We ran r2SCAN on Mo$_{13}$Nb$_{3}$ (Pm$\bar{3}$m) and found that its DOS at the Fermi level is 0.52 per eV per atom. When Mo$_{8}$Hf$_{3}$Sc (R3m) is calculated with r2SCAN, the E$_{f}$ is -0.12 eV/atom. We ran r2SCAN+rVV10 shifted to the HSE06 gap on NpBa$_{2}$Rb$_{3}$Te$_{6}$ (C2/m) and found that its index of refraction at 589 nm along a principal axis tilted 10° from a is 2.03, its refractive index for 589 nm light polarised parallel to the b-axis is 2.22 and its 589 nm refractive index for polarization 28° off the c-axis is 2.84. We ran r2SCAN on Sn$_{2}$Pt$_{4}$Ba (I4/mcm) and found that its bare plasma frequency ω$_{pl}$ is 4.11 eV, its Fermi-surface rms average of v$_{F}$ is 5.61 ×10⁵ m/s, its product of electrical resistivity ρ and carrier mean free path λ is 17.5 ×10⁻¹⁶ Ω m², its minimum plasma frequency is 3.54 eV, its largest intraband plasma frequency is 5.07 eV and its ρλ product along the best axis is 11.5 ×10⁻¹⁶ Ω m².